formula, system, theory, remark, quadrupole coupling C_Q of ¹⁷O [MHz], field-gradient asymmetry η
a-InGaZnO₄ at a low density of 5.24 g/cm³, "O atom (bonded to 3 In at 2.13 to 2.16 Å), non-defective cell, melt-quench realization 2", r²SCAN, such values missed their lab check; a learned potential made the glass, 1.96, 0.15